Computed values

* ordered Sn₀.₅Ge₀.₅Te (Cm, no. 8), (010) surface plane, film thickness 8.6 Å: rev-vdW-DF2 (remark: doubtful: it includes the strain energy of another functional's geometry) surface energy 0.34 J/m2
* ordered Ge₀.₅Si₀.₅O₂ (Pmn2₁, no. 31), (100) surface plane, film thickness 5.6 Å: PBE (remark: doubtful: it includes the strain energy of another functional's geometry) surface energy 0.83 J/m2
* GaAlAsSb (P3m1), (11-20) surface, 10.6 Å film: PBE surface energy 0.41 J/m2
* corundum-type In₂O₃, (0001) surface plane, film thickness 9.7 Å: r2SCAN (remark: doubtful: it includes the strain energy of another functional's geometry) surface energy 1.35 J/m2
* MoCrB₂ (I4₁md, no. 109), (110) surface plane, film thickness 5.4 Å: PBE (remark: doubtful) surface energy 2.84 J/m2
* Rb2Se3 (Cmc21), (110) surface, 18.7 Å film: PBE (remark: doubtful: it includes the strain energy of another functional's geometry) surface energy 0.11 J/m2
* Heusler FeCo₂Ge (Fm3̄m, no. 225), (110) surface plane, film thickness 6.0 Å: PBEsol surface energy 1.95 J/m2
* MgCd₂S₂Se (P3m1, no. 156), (112̄0) surface plane, film thickness 6.3 Å: PBEsol+D3 (remark: doubtful: it includes the strain energy of another functional's geometry) surface energy 0.68 J/m2
* fergusonite YNbO4 (C2/c), (010) surface, 10.9 Å film: PBEsol surface energy 1.30 J/m2
* TiIrO₄ (Cmmm, no. 65), (100) surface plane, film thickness 9.6 Å: MACE-MPA-0 (machine-learned potential) surface energy 1.06 J/m2
* B20 NiSi, (001) surface plane, film thickness 6.7 Å: PET-OMAD-S (machine-learned potential) surface energy 1.02 J/m2
* HInO₂ (Pmn2₁, no. 31), (100) surface plane, film thickness 9.9 Å: revPBE (remark: doubtful: it includes the strain energy of another functional's geometry) surface energy 1.02 J/m2